Simulation summary

| Formula | Symmetry | Theory | Calculated direct band gap [eV] |
|---|---|---|---|
| hexagonal BiSF | P63mc, No. 186 | DD-RSH-CAM | 2.834 |